Simulation summary

bare Pt(111), ordered monolayer of the sulfonic acid C10H5F17O3S (R-SO3H → RSO3* + ½ H2, R = 1H,1H,2H,2H-perfluorodecyl), 3 molecules per nm², 1 per cell by BEEF-vdW on rev-vdW-DF2 geometries (remark: not checked against measurements) → average reaction energy per adsorbate (uncoated surface and gas as reference, negative = favourable) -0.80 eV, work function of the unfunctionalized surface 5.92 eV
adsorbate-free Au(111) surface, ordered monolayer of the phosphonic acid C6H6F9O3P (R-PO(OH)2 → RPO3H* + ½ H2, R = 1H,1H,2H,2H-perfluorohexyl), 1-molecule cell, 2.29 molecules/nm² by r2SCAN+rVV10 on rev-vdW-DF2 geometries (remark: not checked against measurements; without the herringbone reconstruction) → average reaction energy per adsorbate (uncoated surface and gas as reference, negative = favourable) -1.05 eV, work function of the unfunctionalized surface 5.29 eV
bare tetragonal SrTiO3(001), TiO2-ended, ordered monolayer of the amine C18H39N (R-NH2 → RNH2*, R = octadecyl), 1-molecule cell, 3.3 molecules/nm² by BEEF-vdW on rev-vdW-DF2 geometries (remark: not checked against measurements) → average reaction energy per adsorbate (uncoated surface and gas as reference, negative = favourable) -2.12 eV
hydroxylated rutile SnO2(110), with 4.7 terminal OH and 4.7 bridging OH per nm², ordered monolayer of the aminosilane C8H21NSi (O-H* + R-SiMe2(NMe2) → O-SiMe2R* + HNMe2, R = butyl), 1-molecule cell, 2.33 molecules/nm² by optB88-vdW on rev-vdW-DF2 geometries (remark: not checked against measurements; sensitive to the slab's thickness) → average reaction energy per adsorbate (uncoated surface and gas as reference, negative = favourable) -1.15 eV
unpassivated (110) face of rutile-structured TiO2, ordered monolayer of the phosphonic acid C6H6F9O3P (R-PO(OH)2 → RPO3H* + H*, R = 1H,1H,2H,2H-perfluorohexyl, H* on a surface anion), 1-molecule cell, 2.61 molecules/nm² by r2SCAN+rVV10 on rev-vdW-DF2 geometries (remark: not checked against measurements; sensitive to the slab's thickness) → average reaction energy per adsorbate (uncoated surface and gas as reference, negative = favourable) -3.36 eV
clean NiAl(110) surface, ordered monolayer of the phosphonic acid C6H7O3P (R-PO(OH)2 → RPO3* + H2, R = phenyl), 2-molecule cell, 4.33 molecules/nm² by r2SCAN+rVV10 on rev-vdW-DF2 geometries (remark: not checked against measurements) → average reaction energy per adsorbate (uncoated surface and gas as reference, negative = favourable) -2.61 eV, work function of the unfunctionalized surface 4.86 eV
bare Ni(111), ordered monolayer of the carboxylic acid C13H10O2 (R-COOH → RCOO* + ½ H2, R = biphenyl-4-yl), 3.85 molecules per nm², 2 per cell by rev-vdW-DF2 (remark: not checked against measurements) → average reaction energy per adsorbate (uncoated surface and gas as reference, negative = favourable) -1.52 eV, area-normalised energy of reaction between the uncoated substrate and the vapour (negative when exothermic) -5.8 eV/nm², work function of the unfunctionalized surface 5.37 eV